First-principles data

Calculations on a surface Hf atom (bonded to 6 O and H, and to Si of the adsorbate; 1.6 Å below the adsorbate-free surface's top heavy atom) beside intact adsorbed SiH2 on amorphous HfO2 with 6.7 OH groups/nm² (areal coverage of 0.84 per square nanometer) with HSE06 ΔSCF on r²SCAN+rVV10 geometries (remark: its lab check passed, but had no case like this; one small patch, and a learned potential made the glass; at best metastable, as a reacted form is lower; a bond of the surface opens; less sure for a transition metal in a compound) yield a Hf 4f7/2 binding energy shift relative to the substrate peak of -0.49 eV.